Computed values

[DFT (r2SCAN)] RuPdZnGa [No. 47]: absorption of a small sphere in water (400 to 700 nm) = 16 μm²/μm³, absorption of a small sphere in water (700 to 1350 nm) = 5.9 μm²/μm³
[DFT (r2SCAN)] PtCu2Au2 [No. 65]: absorption of a small sphere in water (400 to 700 nm) = 20 μm²/μm³, absorption of a small sphere in water (700 to 1350 nm) = 4.9 μm²/μm³
[DFT (r2SCAN)] HfZr2O [No. 52]: absorption of a small sphere in water (400 to 700 nm) = 15 μm²/μm³, absorption of a small sphere in water (700 to 1350 nm) = 4.6 μm²/μm³
[DFT (r2SCAN)] Co3Pt5 [No. 123]: absorption of a small sphere in water (400 to 700 nm) = 13 μm²/μm³, absorption of a small sphere in water (700 to 1350 nm) = 3.0 μm²/μm³
[DFT (r2SCAN)] HfZr2N [No. 71]: absorption of a small sphere in water (400 to 700 nm) = 16 μm²/μm³, absorption of a small sphere in water (700 to 1350 nm) = 5.2 μm²/μm³
[DFT (r2SCAN)] IrCuZn2 [I4/mmm]: absorption of a small sphere in water (400 to 700 nm) = 20 μm²/μm³, absorption of a small sphere in water (700 to 1350 nm) = 4.7 μm²/μm³
[DFT (r2SCAN)] VFe2Ru [F-43m]: absorption of a small sphere in water (400 to 700 nm) = 8.0 μm²/μm³, absorption of a small sphere in water (700 to 1350 nm) = 3.6 μm²/μm³
[DFT (r2SCAN)] MgRuAs [Pnma]: absorption of a small sphere in water (400 to 700 nm) = 12 μm²/μm³, absorption of a small sphere in water (700 to 1350 nm) = 5.0 μm²/μm³
[DFT (r2SCAN)] Y2Ni4GeP3 [P-4m2]: absorption of a small sphere in water (400 to 700 nm) = 16 μm²/μm³, absorption of a small sphere in water (700 to 1350 nm) = 7.7 μm²/μm³
[DFT (r2SCAN)] Hf6BP2 [P-62m]: absorption of a small sphere in water (400 to 700 nm) = 14 μm²/μm³, absorption of a small sphere in water (700 to 1350 nm) = 3.4 μm²/μm³
[DFT (r2SCAN)] Th2OsAg [No. 11]: absorption of a small sphere in water (400 to 700 nm) = 13 μm²/μm³, absorption of a small sphere in water (700 to 1350 nm) = 5.4 μm²/μm³
[DFT (r2SCAN)] PtCuAu2 [P4/mmm]: absorption of a small sphere in water (400 to 700 nm) = 19 μm²/μm³, absorption of a small sphere in water (700 to 1350 nm) = 5.1 μm²/μm³
[DFT (r2SCAN)] Ta5AlGe2 [No. 140]: absorption of a small sphere in water (400 to 700 nm) = 13 μm²/μm³, absorption of a small sphere in water (700 to 1350 nm) = 4.9 μm²/μm³
[r2SCAN+rVV10] Sr4La2Sb3O2 [No. 139]: absorption of a small sphere in water (400 to 700 nm) = 8.8 μm²/μm³, absorption of a small sphere in water (700 to 1350 nm) = 2.3 μm²/μm³
[DFT (r2SCAN)] LaMg2Ga6 [No. 191]: absorption of a small sphere in water (400 to 700 nm) = 11 μm²/μm³, absorption of a small sphere in water (700 to 1350 nm) = 5.0 μm²/μm³
[DFT (r2SCAN)] Ca2Ir4InSn3 [No. 115]: absorption of a small sphere in water (400 to 700 nm) = 22 μm²/μm³, absorption of a small sphere in water (700 to 1350 nm) = 5.2 μm²/μm³
[DFT (r2SCAN)] Sc5Ti3N8 [No. 166]: absorption of a small sphere in water (400 to 700 nm) = 11 μm²/μm³, absorption of a small sphere in water (700 to 1350 nm) = 27 μm²/μm³
[DFT (r2SCAN)] CaPd2Ga [No. 166]: absorption of a small sphere in water (400 to 700 nm) = 30 μm²/μm³, absorption of a small sphere in water (700 to 1350 nm) = 8.6 μm²/μm³
[DFT (r2SCAN)] Ca4Au3In [No. 25]: absorption of a small sphere in water (400 to 700 nm) = 37 μm²/μm³, absorption of a small sphere in water (700 to 1350 nm) = 5.7 μm²/μm³
[DFT (r2SCAN)] ScIr5Ga4 [No. 123]: absorption of a small sphere in water (400 to 700 nm) = 15 μm²/μm³, absorption of a small sphere in water (700 to 1350 nm) = 7.2 μm²/μm³
[DFT (r2SCAN)] YbMn2As2 [No. 164]: absorption of a small sphere in water (400 to 700 nm) = 8.8 μm²/μm³, absorption of a small sphere in water (700 to 1350 nm) = 3.6 μm²/μm³
[DFT (r2SCAN)] Y2Pt4ZnSi3 [No. 115]: absorption of a small sphere in water (400 to 700 nm) = 23 μm²/μm³, absorption of a small sphere in water (700 to 1350 nm) = 7.0 μm²/μm³
[DFT (r2SCAN)] BaIrIn4 [No. 51]: absorption of a small sphere in water (400 to 700 nm) = 15 μm²/μm³, absorption of a small sphere in water (700 to 1350 nm) = 3.7 μm²/μm³
[DFT (r2SCAN)] ordered Hg0.5Zn0.5F3 [No. 2]: absorption of a small sphere in water (400 to 700 nm) = 22 μm²/μm³, absorption of a small sphere in water (700 to 1350 nm) = 16 μm²/μm³
[DFT (r2SCAN)] ErPdAl [No. 62]: absorption of a small sphere in water (400 to 700 nm) = 20 μm²/μm³, absorption of a small sphere in water (700 to 1350 nm) = 4.5 μm²/μm³
[DFT (r2SCAN)] Sc2GaAl2 [No. 38]: absorption of a small sphere in water (400 to 700 nm) = 14 μm²/μm³, absorption of a small sphere in water (700 to 1350 nm) = 5.2 μm²/μm³
[DFT (r2SCAN)] La2C2Cl [No. 15]: absorption of a small sphere in water (400 to 700 nm) = 31 μm²/μm³, absorption of a small sphere in water (700 to 1350 nm) = 5.2 μm²/μm³
[r2SCAN+rVV10] Y3SbTe2 [No. 164]: absorption of a small sphere in water (400 to 700 nm) = 13 μm²/μm³, absorption of a small sphere in water (700 to 1350 nm) = 22 μm²/μm³
[DFT (r2SCAN)] Mg3Au [No. 185]: absorption of a small sphere in water (400 to 700 nm) = 13 μm²/μm³, absorption of a small sphere in water (700 to 1350 nm) = 3.6 μm²/μm³
[DFT (r2SCAN)] CaPtGe [No. 44]: absorption of a small sphere in water (400 to 700 nm) = 22 μm²/μm³, absorption of a small sphere in water (700 to 1350 nm) = 4.5 μm²/μm³
[DFT (r2SCAN)] SrCu2Zn4 [No. 139]: absorption of a small sphere in water (400 to 700 nm) = 17 μm²/μm³, absorption of a small sphere in water (700 to 1350 nm) = 4.9 μm²/μm³
[DFT (r2SCAN)] Ba2CuSi [No. 38]: absorption of a small sphere in water (400 to 700 nm) = 17 μm²/μm³, absorption of a small sphere in water (700 to 1350 nm) = 6.3 μm²/μm³